First-principles data

formula, symmetry, theory, result
magnesium cyanamide, "R-3m, rhombohedral", "r2SCAN, averaged at 300 K", average hole effective mass 1.58 m₀
antiperovskite Mg₃AsN, "Pm-3m, cubic", "a calculation of effective masses (r2SCAN on HSE06's structure, without spin-orbit coupling)", average hole effective mass 0.60 m₀; electron density-of-states effective mass 0.77 m₀; m*_e along the lightest axis 0.33 m₀; largest principal value of the conduction-band effective mass tensor 0.33 m₀; splitting between the lowest and next conduction bands at the conduction band minimum 0.00 eV; valence-band DOS effective mass 1.27 m₀
Ge₃Ir₂Te₃, "R-3, rhombohedral", "r2SCAN+rVV10, averaged at 300 K", average hole effective mass 0.12 m₀
Mg₂LuSbO₆, "R3, rhombohedral", "a calculation of effective masses (r2SCAN on HSE06's structure, without spin-orbit coupling)", average hole effective mass 7.72 m₀; electron density-of-states effective mass 0.41 m₀; m*_e along the lightest axis 0.42 m₀; largest principal value of the conduction-band effective mass tensor 0.42 m₀; splitting between the lowest and next conduction bands at the conduction band minimum 3.62 eV; valence-band DOS effective mass 19.19 m₀
magnesium sulphide, "P6₃/mmc, hexagonal", "r2SCAN+rVV10, averaged at 300 K", average hole effective mass 0.59 m₀
In₄RbBr₅, "P4/mmm, tetragonal", "r2SCAN, without spin-orbit coupling, averaged at 300 K", average hole effective mass 0.64 m₀
TaSr₂O₃N, "Immm, orthorhombic", "a calculation of effective masses (r2SCAN on HSE06's structure, without spin-orbit coupling)", average hole effective mass 0.40 m₀; electron density-of-states effective mass 1.03 m₀; m*_e along the lightest axis 0.16 m₀; splitting between the lowest and next conduction bands at the conduction band minimum 1.16 eV; valence-band DOS effective mass 1.10 m₀; effective hole mass m_h* along the direction of smallest mass 0.15 m₀
In₃SeS₂, "Cm, monoclinic", "r2SCAN+rVV10, averaged at 300 K", average hole effective mass 0.39 m₀